compound, space group, system, theory, remark, result
Y-Co-Ir-Ni compound Y2CoIr2Ni, "C2/m, no. 12", -, HSE06, -, density of states within about 0.2 eV of the Fermi level 0.633 states/eV per atom
nickel thallium telluride NiTlTe, "C2/m, no. 12", at the lattice parameters of NiTlSe, vdW-DF-cx, -, density of states within about 0.2 eV of the Fermi level 0.377 states/eV per atom
Ta-Rh-Ga-Al compound Ta2Rh2GaAl, "P-6m2, no. 187", -, optB88-vdW, -, density of states within about 0.2 eV of the Fermi level 0.523 states/eV per atom
UPO, "P4/nmm, no. 129", -, BEEF-vdW, doubtful, density of states within about 0.2 eV of the Fermi level 1.216 states/eV per atom; spin polarisation near the Fermi level 77.39 %